BaCaLaBiO₆ (P1̄) was studied in r²SCAN, where its electric field gradient Vzz at Ba equals 7.35 ×10²¹ V/m², its (Vxx − Vyy)/Vzz at the Ba site equals 0.38, its magnitude of the Ba quadrupole coupling constant equals 42.0 MHz, its highest nuclear quadrupole resonance frequency of barium equals 21.5 MHz, its electric field gradient Vzz at Ca equals -4.48 ×10²¹ V/m² and its (Vxx − Vyy)/Vzz at the Ca site equals 0.08. La2Pt4Al3Si (P-4m2) was studied in r²SCAN, where its electric field gradient Vzz at La equals 5.64 ×10²¹ V/m², its (Vxx − Vyy)/Vzz at the La site equals 0.23, its magnitude of the La quadrupole coupling constant equals 28.1 MHz, its highest nuclear quadrupole resonance frequency of lanthanum equals 5.99 MHz, its electric field gradient Vzz at Si equals -1.30 ×10²¹ V/m² and its (Vxx − Vyy)/Vzz at the Si site equals 0.00. AgZr₄S₈ (F4̄3m) was studied in r²SCAN, where its electric field gradient Vzz at Ag equals 0.00 ×10²¹ V/m², its electric field gradient Vzz at Zr equals 0.57 ×10²¹ V/m², its (Vxx − Vyy)/Vzz at the Zr site equals 0.00, its magnitude of the Zr quadrupole coupling constant equals 2.41 MHz and its highest nuclear quadrupole resonance frequency of zirconium equals 0.722 MHz. Within r2SCAN+rVV10, FrSb₂S₄ (P1̄) is found to have an electric field gradient Vzz at Fr of -11.6 ×10²¹ V/m² and a (Vxx − Vyy)/Vzz at the Fr site of 0.16. Within r2SCAN+U, SrFeTeO6 (P-31c) is found to have an electric field gradient Vzz at Te of 6.60 ×10²¹ V/m², a (Vxx − Vyy)/Vzz at the Te site of 0.62, an electric field gradient Vzz at O of 10.1 ×10²¹ V/m², a (Vxx − Vyy)/Vzz at the O site of 0.37, a magnitude of the O quadrupole coupling constant of 6.28 MHz and a highest nuclear quadrupole resonance frequency of oxygen of 1.83 MHz. Within r2SCAN+rVV10, La₄Cu₃Sb₈ (I4̄2m) is found to have an electric field gradient Vzz at La of -1.77 ×10²¹ V/m², a (Vxx − Vyy)/Vzz at the La site of 1, a magnitude of the La quadrupole coupling constant of 8.80 MHz and a highest nuclear quadrupole resonance frequency of lanthanum of 1.69 MHz. Within r2SCAN+U, YCu3Pd4O12 (Im-3) is found to have an electric field gradient Vzz at Y of 0.00 ×10²¹ V/m², an electric field gradient Vzz at Cu of -7.31 ×10²¹ V/m², a (Vxx − Vyy)/Vzz at the Cu site of 0.53, a magnitude of the Cu quadrupole coupling constant of 38.9 MHz, a highest nuclear quadrupole resonance frequency of copper of 20.3 MHz and an electric field gradient Vzz at O of -12.6 ×10²¹ V/m². Within r²SCAN, Tl₃HoAs₂O₆ (P3̄m1) is found to have an electric field gradient Vzz at As of -24.4 ×10²¹ V/m², a (Vxx − Vyy)/Vzz at the As site of 0.00, a magnitude of the As quadrupole coupling constant of 184 MHz, a highest nuclear quadrupole resonance frequency of arsenic of 91.9 MHz, an electric field gradient Vzz at O of 8.64 ×10²¹ V/m² and a (Vxx − Vyy)/Vzz at the O site of 0.05. Ca2Au2Ga3 (C2/m) was studied in r²SCAN, where its electric field gradient Vzz at Ca equals -1.28 ×10²¹ V/m², its (Vxx − Vyy)/Vzz at the Ca site equals 0.80, its magnitude of the Ca quadrupole coupling constant equals 1.27 MHz and its highest nuclear quadrupole resonance frequency of calcium equals 0.253 MHz. Within r2SCAN+rVV10, BaGdCuTe₃ (Cmcm) is found to have an electric field gradient Vzz at Ba of -2.53 ×10²¹ V/m², a (Vxx − Vyy)/Vzz at the Ba site of 0.69, a magnitude of the Ba quadrupole coupling constant of 14.5 MHz, a highest nuclear quadrupole resonance frequency of barium of 7.78 MHz, an electric field gradient Vzz at Gd of -1.77 ×10²¹ V/m² and a (Vxx − Vyy)/Vzz at the Gd site of 0.40. Mg₂TlIn (R3̄m) was studied in r²SCAN, where its electric field gradient Vzz at Mg equals -0.41 ×10²¹ V/m², its (Vxx − Vyy)/Vzz at the Mg site equals 0.00, its magnitude of the Mg quadrupole coupling constant equals 1.96 MHz, its highest nuclear quadrupole resonance frequency of magnesium equals 0.587 MHz, its electric field gradient Vzz at Tl equals -36.9 ×10²¹ V/m² and its (Vxx − Vyy)/Vzz at the Tl site equals 0.00. Within r²SCAN, Ba₂InF₈ (C2/m) is found to have an electric field gradient Vzz at Ba of 12.1 ×10²¹ V/m², a (Vxx − Vyy)/Vzz at the Ba site of 0.80, a magnitude of the Ba quadrupole coupling constant of 69.2 MHz, a highest nuclear quadrupole resonance frequency of barium of 38.1 MHz, an electric field gradient Vzz at In of 24.6 ×10²¹ V/m² and a (Vxx − Vyy)/Vzz at the In site of 0.22. NaSb(PO4)2 (C2/m) was studied in r²SCAN, where its electric field gradient Vzz at Na equals -1.97 ×10²¹ V/m², its (Vxx − Vyy)/Vzz at the Na site equals 0.22, its magnitude of the Na quadrupole coupling constant equals 4.94 MHz, its highest nuclear quadrupole resonance frequency of sodium equals 2.49 MHz, its electric field gradient Vzz at Sb equals 3.77 ×10²¹ V/m² and its (Vxx − Vyy)/Vzz at the Sb site equals 0.07. Within r2SCAN+U, MnSc₂TiO₆ (P2₁/c) is found to have an electric field gradient Vzz at Mn of 7.33 ×10²¹ V/m², a (Vxx − Vyy)/Vzz at the Mn site of 0.63, a magnitude of the Mn quadrupole coupling constant of 58.5 MHz, a highest nuclear quadrupole resonance frequency of manganese of 16.5 MHz, an electric field gradient Vzz at Sc of 5.10 ×10²¹ V/m² and a (Vxx − Vyy)/Vzz at the Sc site of 0.94. Within r2SCAN+U+rVV10, CdMnBr₄ (R3̄m) is found to have an electric field gradient Vzz at Cd of -0.006 ×10²¹ V/m², a (Vxx − Vyy)/Vzz at the Cd site of 0.00, an electric field gradient Vzz at Mn of 0.66 ×10²¹ V/m², a (Vxx − Vyy)/Vzz at the Mn site of 0.00, a magnitude of the Mn quadrupole coupling constant of 5.29 MHz and a highest nuclear quadrupole resonance frequency of manganese of 1.59 MHz. Within r²SCAN, LaCuGe (P63/mmc) is found to have an electric field gradient Vzz at La of -2.54 ×10²¹ V/m², a (Vxx − Vyy)/Vzz at the La site of 0.00, a magnitude of the La quadrupole coupling constant of 12.6 MHz, a highest nuclear quadrupole resonance frequency of lanthanum of 2.71 MHz, an electric field gradient Vzz at Cu of 9.01 ×10²¹ V/m² and a (Vxx − Vyy)/Vzz at the Cu site of 0.00. CaMgPd₂Al₂ (P3̄m1) was studied in r²SCAN, where its electric field gradient Vzz at Al equals 2.11 ×10²¹ V/m², its (Vxx − Vyy)/Vzz at the Al site equals 0.00, its magnitude of the Al quadrupole coupling constant equals 7.48 MHz and its highest nuclear quadrupole resonance frequency of aluminum equals 2.24 MHz. ordered Ta₂Se₀.₅S₀.₅ (P4mm) was studied in r2SCAN+rVV10, where its electric field gradient Vzz at Se equals 8.52 ×10²¹ V/m², its (Vxx − Vyy)/Vzz at the Se site equals 0.00, its electric field gradient Vzz at S equals 0.80 ×10²¹ V/m², its (Vxx − Vyy)/Vzz at the S site equals 0.00, its magnitude of the S quadrupole coupling constant equals 1.34 MHz and its highest nuclear quadrupole resonance frequency of sulfur equals 0.669 MHz. In₂CrTiF₈ (P1̄) was studied in r2SCAN+U+rVV10, where its electric field gradient Vzz at In equals -5.50 ×10²¹ V/m², its (Vxx − Vyy)/Vzz at the In site equals 0.31, its magnitude of the In quadrupole coupling constant equals 103 MHz, its highest nuclear quadrupole resonance frequency of indium equals 17.0 MHz, its electric field gradient Vzz at Cr equals -2.33 ×10²¹ V/m² and its (Vxx − Vyy)/Vzz at the Cr site equals 0.21. orthorhombic CrB was studied in r²SCAN, where its electric field gradient Vzz at Cr equals 1.20 ×10²¹ V/m², its (Vxx − Vyy)/Vzz at the Cr site equals 0.92, its magnitude of the Cr quadrupole coupling constant equals 4.34 MHz, its highest nuclear quadrupole resonance frequency of chromium equals 2.46 MHz and its electric field gradient Vzz at B equals 0.03 ×10²¹ V/m². C₁₄H₁₄CdCl₂N₂O (P1̄) was studied in r2SCAN+rVV10, where its electric field gradient Vzz at Cd equals 12.3 ×10²¹ V/m², its (Vxx − Vyy)/Vzz at the Cd site equals 0.90, its electric field gradient Vzz at O equals 16.4 ×10²¹ V/m², its (Vxx − Vyy)/Vzz at the O site equals 0.64, its magnitude of the O quadrupole coupling constant equals 10.1 MHz and its highest nuclear quadrupole resonance frequency of oxygen equals 2.84 MHz. Ti2Fe5AlB2 (P4/mbm) was studied in r²SCAN, where its electric field gradient Vzz at Ti equals 1.60 ×10²¹ V/m², its (Vxx − Vyy)/Vzz at the Ti site equals 0.53, its magnitude of the Ti quadrupole coupling constant equals 9.58 MHz, its highest nuclear quadrupole resonance frequency of titanium equals 1.99 MHz, its electric field gradient Vzz at Al equals 0.06 ×10²¹ V/m² and its (Vxx − Vyy)/Vzz at the Al site equals 0.00. Within r2SCAN+U, CuMg₃₀NiO₃₂ (P4/mmm) is found to have an electric field gradient Vzz at Cu of 27.0 ×10²¹ V/m², a (Vxx − Vyy)/Vzz at the Cu site of 0.00, a magnitude of the Cu quadrupole coupling constant of 144 MHz, a highest nuclear quadrupole resonance frequency of copper of 71.9 MHz, an electric field gradient Vzz at Ni of 0.107 ×10²¹ V/m² and a (Vxx − Vyy)/Vzz at the Ni site of 0.00. Within r2SCAN+rVV10, TlPbI₃ (Cmcm) is found to have an electric field gradient Vzz at Tl of 5.06 ×10²¹ V/m², a (Vxx − Vyy)/Vzz at the Tl site of 0.55, an electric field gradient Vzz at Pb of 2.12 ×10²¹ V/m² and a (Vxx − Vyy)/Vzz at the Pb site of 0.02.